Computed values

r2SCAN+rVV10 predicts that the 119Sn Mössbauer spectrum of Sn3SeS3 (Cmcm) has a mean IS (vs. CaSnO3 or SnO2) of 2.99 mm/s.

HSE gives NaDySiO4 (Pnma, No. 62) (remark: 4f levels left out) a calculated VBM–CBM gap of 6.02 eV.